Calculated properties

Within r2SCAN, Al3Rh2NiZrHf2 (space group Amm2) is found to have a mean Bader charge (Hf) of 1.60 e, a mean Bader charge (Zr) of 1.57 e, a mean Bader charge (Ni) of -3.05 e, a mean Bader charge (Rh) of -2.59 e and a mean Bader charge (Al) of 1.15 e.
Within r2SCAN, CrMn3Se6 (space group R-3) is found to have a mean Bader charge (Mn) of 1.19 e, a mean Bader charge (Cr) of 1.20 e and a mean Bader charge (Se) of -0.80 e.
Mg19Sr5Si12 (space group P-62m) was studied in r2SCAN, where its mean Bader charge (Sr) equals 1.37 e, its mean Bader charge (Mg) equals 1.52 e and its mean Bader charge (Si) equals -2.98 e.
Within r2SCAN, ZnCoSc2C (space group P4/mmm) is found to have a mean Bader charge (Sc) of 1.59 e, a mean Bader charge (Co) of -0.24 e, a mean Bader charge (Zn) of -1.20 e and a mean Bader charge (C) of -1.74 e.
CdBrCl (space group R3m) was studied in r2SCAN+rVV10, where its mean Bader charge (Cd) equals 1.15 e, its mean Bader charge (Br) equals -0.53 e and its mean Bader charge (Cl) equals -0.62 e.
Ni2LaP2 (space group I4/mmm) was studied in r2SCAN, where its mean Bader charge (La) equals 1.57 e, its mean Bader charge (Ni) equals 0.04 e and its mean Bader charge (P) equals -0.83 e.
PaMn2AcO8 (space group I-4) was studied in r2SCAN+U, where its mean Bader charge (Mn) equals 1.91 e, its mean Bader charge (Ac) equals 2.37 e, its mean Bader charge (Pa) equals 3.02 e and its mean Bader charge (O) equals -1.15 e.
SnCoTcHf (space group F-43m) was studied in r2SCAN, where its mean Bader charge (Hf) equals 1.47 e, its mean Bader charge (Tc) equals -0.99 e, its mean Bader charge (Co) equals -0.58 e and its mean Bader charge (Sn) equals 0.10 e.
Within r2SCAN, Fe2MnV (space group F-43m) is found to have a mean Bader charge (V) of 0.77 e, a mean Bader charge (Mn) of -0.11 e and a mean Bader charge (Fe) of -0.33 e.
GaWCo2 (space group P4/mmm) was studied in r2SCAN, where its mean Bader charge (Co) equals -0.33 e, its mean Bader charge (W) equals 0.44 e and its mean Bader charge (Ga) equals 0.22 e.
Within r2SCAN, ZnAu2Ca (space group Pnma) is found to have a mean Bader charge (Ca) of 1.45 e, a mean Bader charge (Au) of -0.88 e and a mean Bader charge (Zn) of 0.30 e.
CsScC2O6 (space group C2/c) was studied in r2SCAN, where its mean Bader charge (Cs) equals 0.90 e, its mean Bader charge (Sc) equals 2.22 e, its mean Bader charge (C) equals 2.38 e and its mean Bader charge (O) equals -1.31 e.
CuFr2F6 (space group I4/mmm) was studied in r2SCAN, where its mean Bader charge (Fr) equals 0.96 e, its mean Bader charge (Cu) equals 1.81 e and its mean Bader charge (F) equals -0.62 e.
Tl2TiI6O18 (space group R-3) was studied in r2SCAN, where its mean Bader charge (Tl) equals 0.86 e, its mean Bader charge (Ti) equals 2.40 e, its mean Bader charge (I) equals 2.71 e and its mean Bader charge (O) equals -1.13 e.
Within r2SCAN, MnInCr4S8 (space group F-43m) is found to have a mean Bader charge (Mn) of 1.21 e, a mean Bader charge (In) of 1.30 e, a mean Bader charge (Cr) of 1.40 e and a mean Bader charge (S) of -1.01 e.
Within r2SCAN, TlAg2ScF6 (space group R-3) is found to have a mean Bader charge (Tl) of 0.90 e, a mean Bader charge (Ag) of 0.78 e, a mean Bader charge (Sc) of 2.24 e and a mean Bader charge (F) of -0.78 e.
Within r2SCAN, Eu2CaSbO6 (space group P21/c) is found to have a mean Bader charge (Ca) of 1.57 e, a mean Bader charge (Eu) of 1.88 e, a mean Bader charge (Sb) of 3.03 e and a mean Bader charge (O) of -1.39 e.
La3YBi4 (space group Cmmm) was studied in r2SCAN+rVV10, where its mean Bader charge (La) equals 1.55 e, its mean Bader charge (Y) equals 1.72 e and its mean Bader charge (Bi) equals -1.59 e.
Ir3RhCr4 (space group Pmma) was studied in r2SCAN, where its mean Bader charge (Cr) equals 0.91 e, its mean Bader charge (Rh) equals -0.63 e and its mean Bader charge (Ir) equals -1.01 e.
Within r2SCAN, AuRh4Ti3 (space group R-3m) is found to have a mean Bader charge (Ti) of 1.53 e, a mean Bader charge (Rh) of -0.97 e and a mean Bader charge (Au) of -0.73 e.
Within r2SCAN, Na6WP4 (space group P63mc) is found to have a mean Bader charge (Na) of 0.83 e, a mean Bader charge (W) of 1.06 e and a mean Bader charge (P) of -1.51 e.
LaCr2CmO6 (space group Pmc21) was studied in r2SCAN+U, where its mean Bader charge (La) equals 2.14 e, its mean Bader charge (Cr) equals 1.85 e, its mean Bader charge (Cm) equals 2.12 e and its mean Bader charge (O) equals -1.33 e.
PaMn2O6 (space group I4/mmm) was studied in r2SCAN+U, where its mean Bader charge (Mn) equals 1.91 e, its mean Bader charge (Pa) equals 3.07 e and its mean Bader charge (O) equals -1.15 e.
PtV2S6 (space group C2/m) was studied in r2SCAN+rVV10, where its mean Bader charge (Pt) equals 0.54 e, its mean Bader charge (V) equals 1.57 e and its mean Bader charge (S) equals -0.61 e.